Simulation summary

Crystal & Case & Method & Remark & Mean length of the Be atom's bonds to the host (in the top atomic layer (a covered site)) [Å] & Mean length of the Be atom's bonds to the host (in the top atomic layer (a threefold site)) [Å] & Average Be–host bond length for Be in the third atomic layer [Å] & Mean length of the Be atom's bonds to the host (in the fifth atomic layer) [Å] \\
\hline
H-terminated GaN(0001) & neutral Be atom on Ga's site, H on three top atoms in four, 1.05 nm² cell & r2SCAN+rVV10 & the polar slab has an unscreened field & 1.72 & 1.71 & 1.82 & 1.82 \\